Sc₂CO (space group R-3m), +1.6% (0001) biaxial strain, out-of-plane dimension fixed by r2SCAN → E_strained − E_unstrained 7.898 meV atom⁻¹, average in-plane stress (tensile positive) 6.708 GPa
PdCu₃As₂ (space group P-4m2) by SCAN (remark: doubtful: it includes the strain energy of another functional's geometry) → ΔHf -0.10 eV atom⁻¹